Crystal & System & Theory & Remark & Effective correlation energy U_eff at charge state +1 [eV] & Effective correlation energy U_eff at charge state 0 [eV] & Effective correlation energy U_eff at charge state -1 [eV] \\
\hline
Si vacancy close to the interface between pseudomorphic Si and the underlying Si$_{0.75}$Ge$_{0.25}$(001) & 7.6 Å into Si$_{0.75}$Ge$_{0.25}$ from interface 1, local environment 1 Ge + 3 Si & TASK & one site in one model; a broken-symmetry spin state; the same calculation in HSE06 missed its lab check & 0.11 & 0.54 & 0.26 \\